Simulation summary

r²SCAN gives Zn₅Mg₂O₇ [No. 160] (remark: without LO-TO splitting) a highest-frequency Γ mode without LO–TO splitting of 656 1/cm.
HSE06 gives SrCo3AlGa [P63/mmc] a computed energy band gap of 0.00 eV.
LDA gives BiTaGa₂O₈ [No. 65] (remark: doubtful: it includes the strain energy of another functional's geometry) a formation energy of -2.13 eV atom⁻¹.
LDA gives Sc₂ZnSeS₃ [No. 8] (remark: doubtful) an electron band mass of 1.07 mₑ.
RPA@r²SCAN predicts that lead(II) selenide (PbSe) [No. 139] has a formation energy of -0.64 eV atom⁻¹. In the lab, PbSe (clausthalite, Fm-3m) shows a formation enthalpy of -100 kJ/mol (298.15 K).
HSE06 gives ZrCo₂Ge₂ [No. 139] ((110) biaxial strain, ε = -0.8%) (remark: without LO-TO splitting) a highest-frequency Γ mode without LO–TO splitting of 356 1/cm.
PET-OMAD-S (machine-learned potential) predicts that SrAgAs [P63/mmc] has a Voigt–Reuss–Hill shear modulus of 32.65 GPa, a modulus of elasticity (Hill average) of 81.26 GPa, a stiffness matrix element C11 of 125.5 GPa, a stiffness matrix element C12 of 44.52 GPa, a stiffness matrix element C13 of 28.53 GPa and a stiffness matrix element C33 of 60.36 GPa.
r²SCAN gives L11 CuPt (pressurized to 9 GPa) a cell parameter a of 2.684 angstrom, a lattice constant c of 12.61 angstrom, a volumetric mass density of 16.38 g/cc, a mean nearest-neighbor separation of 2.611 angstrom, a minimum distance from Pt to its nearest neighbors of 2.611 angstrom and a longest Pt–neighbour distance in the first coordination sphere of 2.684 angstrom. As measured, CuPt (L1_1 (rhombohedral, ordered), R-3m) at ambient pressure has a = 2.7, c = 12.9 Å. As measured, CuPt (hongshiite, R-3m) at ambient pressure has a density of 15.75 g/cm³.
HSE06 gives BaO2 [Fm-3m] (remark: doubtful: the run may have ended in a false, metastable or unconverged electronic or spin state) a computed energy band gap of 0.00 eV.
PBEsol+U+SOC predicts that Al₂Zn₂La [No. 139] has a mean density of states in a window of roughly ±0.2 eV centred on E_F of 0.299 states/eV per atom.
LDA gives ScAl2N3 [Imm2] a mean atomic volume of 11.4 Å³/atom.
r²SCAN gives Ir₃Fe [No. 194] (remark: not the ground state) a volumetric mass density of 19.06 g/cc, a mean nearest-neighbor separation of 2.663 angstrom, a cell parameter a of 5.415 angstrom, a lattice constant c of 4.339 angstrom and an average nearest-neighbor distance around Fe (CN = 12) of 2.685 angstrom. In the lab, Ir3Fe (chengdeite, Pm-3m) shows a density of 19.3 g/cm³ (X-ray density).
HSE06 predicts that Cu₂Ta [No. 69] has a formation energy of 0.16 eV atom⁻¹.
r²SCAN predicts that Ba2LaRuO6 [P-1] (at 16 GPa) (remark: not the ground state; without LO-TO splitting) has a highest-frequency Γ mode without LO–TO splitting of 828 1/cm.
LDA predicts that Al2In2PAsSb2 [Fmm2] (+2% uniaxial strain along [100]) has a computed energy band gap of 0.25 eV.
r²SCAN predicts that V₂CdMgO₇ [No. 5] has a Voigt–Reuss–Hill shear modulus of 30.92 GPa, a modulus of elasticity (Hill average) of 84.02 GPa, a highest Γ-point phonon frequency of the simulation cell of 934.7 1/cm, a ΔE_mix vs. C2/m Cd₂V₂O₇ and C2/m Mg₂V₂O₇ of 0.932 meV/atom, a VRH Poisson's ratio of 0.359 and a polycrystalline longitudinal elastic wave velocity v_l of 5.884 km s⁻¹.
HSE12 predicts that RhCr [No. 123] (remark: without LO-TO splitting) has a highest-frequency Γ mode without LO–TO splitting of 225 1/cm.
WC predicts that In₂Ni [No. 225] ((001) biaxial strain, ε = +1%) (remark: without LO-TO splitting) has a highest-frequency Γ mode without LO–TO splitting of 180 1/cm.
r²SCAN+rVV10 gives PbSr₃O₄ [No. 38] a mean atomic volume of 17.2 Å³/atom.
PBEsol gives AlGa₂In₂P₅ [No. 44] an electron band mass of 0.12 mₑ.
MACE-MPA-0 (machine-learned potential) predicts that ZrAsSe [No. 71] has a lowest zone-center optical phonon frequency (negative if imaginary) of 94.83 1/cm.
r²SCAN predicts that La4Se3O [Pm-3m] (remark: doubtful: the cell and its end members may not have kept one structure) has a ΔE_mix vs. Fm3̄m LaSe and Fm3̄m LaO of 248.3 meV/atom.
PBEsol predicts that Al₄Ba₂Si₃As [No. 115] has a ρ(300 K) of 25.4 μΩ cm.
r²SCAN predicts that Zn₂GaSbSO₅ [No. 1] has a volumetric mass density of 5.897 g/cc, a mean nearest-neighbor separation of 1.980 angstrom, a cell parameter a of 5.309 angstrom, a b-axis lattice constant of 5.320 angstrom, a lattice constant c of 5.610 angstrom and an average distance from the Ga site to its 5 nearest neighbors of 2.035 angstrom.